HISS run on MnCoPt₂Ni₂ (space group P2/m, #10), (001) surface, 19.0 Å slab finished: calculated band gap Eg = 0.00 eV
AM05 run on rhombohedral Sb (space group R-3m) finished: calculated band gap Eg = 0.00 eV; vs measured: Sb (amorphous): band gap = 0.1 eV